First-principles data

- 4-layer stack of BN in Ab Ba Ab Ba stacking, registry given bottom first, anions in caps: DFT-LDA (remark: not checked against measurements; the LDA lacks long-range dispersion) interlayer binding energy (per interface) 10.05 meV/Å²